Computed values

crystal & space group & case & functional & remark & calculated bandgap [eV] & lab value \\
\hline
BaPdInGa & R3m & - & HSE06 hybrid DFT & - & 0.00 & - \\
ZnLiKO₂ & C2/m, no. 12 & - & HISS & - & 4.78 & - \\
CuPd₂Sc & I4/mmm, no. 139 & - & r2SCAN meta-GGA & - & 0.00 & - \\
UAs & Pm3̄m, no. 221 & (110) slab, 7.3 Å film & DFT (PBEsol) & - & 0.00 & bulk UAs (Fm-3m): band gap 0 eV (a metal, no gap) \\
Ba2CaIn2Sb4 & C2/m & - & N12 & - & 0.00 & - \\
NbAlSc₂O₇ & Cm, no. 8 & (010) slab, 13.3 Å film & DFT (PBEsol) & - & 3.69 & - \\
PbLa₄GeI₄ & C2/m, no. 12 & - & HSE06+D3 & - & 0.42 & - \\
CoFe₃NbZr & R3m, no. 160 & - & PBEsol+DMFT & not the ground state & 0.00 & - \\
ordered HfS₁.₅Te₀.₅ & C2/m, no. 12 & nanosheet, 1 layer & HSE06+D3 & - & 0.58 & - \\
Al₃PtCo₂ & P4/mmm, no. 123 & (101) slab, 10.7 Å film & r2SCAN meta-GGA & - & 0.00 & - \\
InAuPd₃ & Cmcm, no. 63 & (100) slab, 4.6 Å film & HSE06 hybrid DFT & - & 0.00 & - \\
ZnSi₂O₅ & Cmcm, no. 63 & - & DFT-LDA & - & 3.50 & - \\
VRbCl₆ & C2/m, no. 12 & - & HSE06 hybrid DFT & - & 1.92 & - \\
Ta4Nb4Cr12CoNi3 & C2/m & - & DFT (PBEsol) & - & 0.00 & - \\
Pd₅Hf₃ & P4/mmm, no. 123 & - & HSE06 hybrid DFT & - & 0.00 & - \\
ZrSi₂O₆ & C2/c, no. 15 & (001) slab, 10.2 Å film & N12-SX & - & 5.53 & - \\
SrGe₂ & R3̄m, no. 166 & (112̄0) slab, 8.2 Å film & r2SCAN meta-GGA & doubtful: the gap is so narrow that the bands may be crossed or inverted & 0.07 & - \\
ordered Hf₀.₆Ti₀.₄N & I4/mmm, no. 139 & (110) slab, 8.8 Å film & r2SCAN+SOC & - & 0.00 & - \\
ordered Ti₅Ta₀.₅Nb₀.₅Sb₂ & I4̄2m, no. 121 & - & optB88-vdW & - & 0.00 & - \\
Cu₂SrSe₂ & P3̄m1, no. 164 & (112̄0) slab, 6.2 Å film & DFT (PBEsol) & - & 1.02 & - \\
ScNi4As2 & P42/mnm & - & HSE06 hybrid DFT & - & 0.00 & - \\
Ga₄Ni₃Sr₃ & R3m, no. 160 & (112̄0) slab, 5.1 Å film & r2SCAN meta-GGA & - & 0.00 & - \\
Al₃Zr₂ & - & slab cut parallel to the (110) plane, about 9 Å thick ({210} on the underlying cubic axes) & r2SCAN meta-GGA & - & 0.00 & - \\
TiMoAl4 & - & (001) film, about 12 Å thick ({001} on the underlying tetragonal axes), with Nb for the outermost Ti & DFT-LDA & - & 0.00 & - \\